Calculated properties

Calculations on a substrate-free Hf0.5Zr0.5O2 film with a thickness of 6 cation layers, cut parallel to the (011) plane of the polar Pca21 crystal (clean slab, c as the polar axis, Hf layers alternating with Zr layers) with r2SCAN+rVV10 (remark: not checked against measurements; includes the effect of the field from its faces' net charge; it may have no barrier to the lower form; only metastable) yield a surface excess energy per unit area relative to the parent crystal, averaged over both sides of 2.112 J/m2, an energy above the bulk monoclinic (P21/c) polymorph of 862.1 meV per cation and an E_rel with respect to the lowest minimum located for this film of 198 meV per cation.

Calculations on a free-standing (001) film of 2 cation layers cut from polar orthorhombic (Pca21) HfO2 (polar axis c, bare, faces named by its polarization as cut) with HSE06 on r2SCAN+rVV10 geometries (remark: not checked against measurements; the film left that phase as it relaxed, and what it became depends on the search) yield a surface excess energy per unit area relative to the parent crystal, averaged over both sides of 1.249 J/m2, an energy above the bulk monoclinic (P21/c) polymorph of 1093.7 meV per cation and a vacuum level step across the film (positive-polarization side minus negative-polarization side) of 0.00 eV.

With r2SCAN on r2SCAN+rVV10 geometries, we obtain for a substrate-free ZrO2 film with a thickness of 6 cation layers, cut parallel to the (001) plane of the polar Pca21 crystal (polar axis c, with 2 × (O added as a peroxide) on each face per 27 Å² cell, faces named by its polarization as cut) (remark: not checked against measurements; the film left that phase as it relaxed, and what it became depends on the search) a surface excess energy per unit area relative to the parent crystal and gaseous O2 at 0 K, averaged over both sides of 1.816 J/m2, a total energy referenced to the bulk monoclinic (P21/c) crystal and isolated O2 molecules at T = 0 K of 554.1 meV per cation and a vacuum level step across the film (positive-polarization side minus negative-polarization side) of -0.01 eV.